Simulation summary

With GGA-PBEsol, we obtain for stannite AZTS (-0.75% equibiaxial strain in (110)) (remark: doubtful: the gap is so narrow that the bands may be crossed or inverted) a calculated smallest valence-to-conduction band gap at the same k-point of 0.134 eV.
With PBE+U, we obtain for Gd3RbF10 [Fm-3m] a highest spin magnetic moment among all atomic sites of 6.840 μB.